First-principles data

- Cu$_{2}$MgSiSe$_{2}$S$_{2}$(30-1) surface (C2, no. 5), top layer CuSeS, then MgSi: r²SCAN outer atoms move out from slab middle (S) 0.31 Å, outer atoms move out from slab middle (Cu) -0.66 Å, outer atoms move out from slab middle (Se) 0.00 Å
- wurtzite aluminum nitride, vacancy-C pair (VAl–CN): r²SCAN (remark: C_N–v_Al(+4) can rearrange into a lower defect; C_N–v_Al(+4) may not be converged; C_N–v_Al can rearrange into a lower defect; v_Al can rearrange into a lower defect) binding energy (positive if they attract) (C_N(+3) + v_Al(+1) → C_N–v_Al(+4)) 6.68 eV
- 3C-silicon carbide, Li incorporated on the Si sublattice (LiSi): HSE zero phonon line (hole capture at charge -1) 1.26 eV, relaxation energy (hole capture at charge -1) 0.36 eV, mean phonon energy (hole capture at charge -1) 74 meV, lower bound on the Huang Rhys factor (hole capture at charge -1) 4.8, classical barrier to nonradiative capture (hole capture at charge -1) 0.58 eV, emission peak if radiative (hole capture at charge -1) 0.91 eV
- ordered Al$_{2}$CSe$_{0.5}$S$_{0.5}$ (I-4, no. 82), electron trapped by its own lattice distortion: r²SCAN (remark: no self-trapped carrier was found) trapping energy 0.00 eV
- Sr$_{2}$Rh$_{3}$IrSb$_{4}$(001) surface (P-4m2, no. 115), top layer half a plane of Sr, then Sb: r²SCAN work function 2.20 eV
- Ce$_{2}$NiGa$_{10}$(101) surface (I4/mmm, no. 139), top layer Ga, then Ga, Ga, Ga and Ce: r²SCAN outer atoms move out from slab middle (Ga) -0.23 Å
- infinite-layer LaNiO$_{2}$, La–Ni exchange defect, charge: 0: r2SCAN+U (remark: ends as another defect, in which an exchanged atom lies far from the site that it was given) energy to exchange two nearby atoms 2.83 eV
- GaCrNbO$_{6}$ (P4$_{2}$nm, no. 102): r²SCAN site moments (Cr) 1.72 μB
- YHf$_{2}$N$_{3}$ (P-3m1, no. 164): r²SCAN volume 12.4 Å³ per atom
- cubic indium germanate, Sb incorporated on the Ge sublattice (SbGe): HSE (remark: further charges may be stable) transition level above valence band (+1/0) 3.09 eV, transition level below conduction band (+1/0) 0.00 eV
- La$_{4}$Bi$_{2}$O$_{9}$ (P1, no. 1), La vacancy (VLa), crystallographic site 1a located at 0.05, 0.68, 0.36: r2SCAN with HSE06 band edges (remark: further charges may be stable) unpaired electrons (charge 0) 1, unpaired electrons (charge -1) 0.00, unpaired electrons (charge -3) 0.00
- In2O3, B migration by the interstitial mechanism, bixbyite, charge +3: HSE (remark: this method missed its lab check) migration barrier (in all three dimensions) 1.92 eV
- YCuOSe(101) surface (P4/nmm, no. 129), top layer Se, then CuO: r²SCAN surface energy 0.88 J/m²
- SrZn$_{2}$Sn$_{2}$(001) surface (P2$_{1}$/m, no. 11), top layer half a plane of Sr, then Zn: r²SCAN work function 3.03 eV
- Sr2SnVO6 (P21/c), (010) surface, ending in O over O and Sr2SnVO2, from the bulk band edges: HSE ionization potential 6.49 eV
- Zr$_{2}$SiAsTe$_{2}$ (P-4m2, no. 115): r2SCAN+rVV10 nearest neighbours (Si–As) 2.64 Å, nearest neighbours (Zr–Si) 2.79 Å, nearest neighbours (Zr–Te) 2.98 Å